DFT results

With RPBE, we obtain for Mn_2 cluster on the clean TaC(100) surface (lowest form found, unreacted with the surface) (remark: the same calculation in r2SCAN+rVV10 missed its lab check) a per-atom dissociation energy of the supported cluster into isolated adatoms of 0.47 eV, a detachment energy of one atom to an isolated adatom of 0.93 eV and a binding energy per atom relative to free atoms (positive = bound) of 2.16 eV.
Calculations on In_3 on unpassivated Si(100) p(2×2) (buckled-dimer reconstruction) (lowest form found, unreacted with the surface) with PBEsol (remark: the same calculation in r2SCAN+rVV10 missed its lab check) yield a per-atom dissociation energy of the supported cluster into isolated adatoms of 0.21 eV, a detachment energy of one atom to an isolated adatom of 0.60 eV and a binding energy per atom relative to free atoms (positive = bound) of 3.09 eV.
With r2SCAN+rVV10, we obtain for a 3-atom W cluster on bare Si0.5Ge0.5(100), with buckled dimers (p(2×2)) (lowest form found, including any reaction with the surface) (remark: this method missed its lab check; may include a change of the surface itself; an atom lies within the surface; it reacts with the surface, and a lower structure may well be missing) a per-atom dissociation energy of the supported cluster into isolated adatoms of 1.11 eV, an energy per atom above the bulk-metal reference of 1.62 eV and a binding energy per atom relative to free atoms (positive = bound) of 6.73 eV.
Calculations on Re_4 cluster on the clean GaAs(110) surface (lowest form found, unreacted with the surface) with PBEsol (remark: the same calculation in r2SCAN+rVV10 missed its lab check; may include a change of the surface itself; rests on an intact structure that is metastable against reacting with the surface; the flat form isn't level) yield a per-atom dissociation energy of the supported cluster into isolated adatoms of 1.65 eV, an energy per atom above the bulk-metal reference of 2.49 eV, a binding energy per atom relative to free atoms (positive = bound) of 6.30 eV and an E_2 + E_2 − EN (adsorbed clusters, N the total number of atoms) of 3.64 eV.
Calculations on Mg_4/θ-TaN(0001) with 1 ML NH occupying the next N sites (lowest form found, unreacted with the surface) with RPBE (remark: the same calculation in r2SCAN+rVV10 missed its lab check; rests on an intact structure that is metastable against reacting with the surface; an idealized termination) yield a per-atom dissociation energy of the supported cluster into isolated adatoms of -0.20 eV, a detachment energy of one atom to an isolated adatom of -0.31 eV, an energy per atom above the bulk-metal reference of 0.49 eV, a binding energy per atom relative to free atoms (positive = bound) of 0.85 eV and an E_2 + E_2 − EN (adsorbed clusters, N the total number of atoms) of -0.58 eV.
Calculations on an Co cluster (n = 2) deposited on α-cristobalite SiO2(101) with 4.9 Q³ (single) silanols per nm² (lowest form found, unreacted with the surface) with rev-vdW-DF2 (remark: the same calculation in r2SCAN+rVV10 missed its lab check) yield a per-atom dissociation energy of the supported cluster into isolated adatoms of 1.25 eV, a detachment energy of one atom to an isolated adatom of 2.51 eV, an energy per atom above the bulk-metal reference of 3.27 eV and a binding energy per atom relative to free atoms (positive = bound) of 1.90 eV.
With r2SCAN+rVV10, we obtain for Nb2 cluster adsorbed on monolayer MoSe2 (lowest form found, unreacted with the surface) (remark: this method missed its lab check; rests on an intact structure that is metastable against reacting with the surface) a per-atom dissociation energy of the supported cluster into isolated adatoms of 0.72 eV, a detachment energy of one atom to an isolated adatom of 1.45 eV, an energy per atom above the bulk-metal reference of 3.86 eV and a binding energy per atom relative to free atoms (positive = bound) of 2.90 eV.
Calculations on Ru5 cluster adsorbed on monolayer MoTe2 (lowest form found, unreacted with the surface) with r2SCAN+rVV10 (remark: this method missed its lab check; an atom lies within the surface; includes the cost of raising sunken adatoms to the surface; rests on an intact structure that is metastable against reacting with the surface) yield a per-atom dissociation energy of the supported cluster into isolated adatoms of -0.26 eV and a detachment energy of one atom to an isolated adatom of 0.12 eV.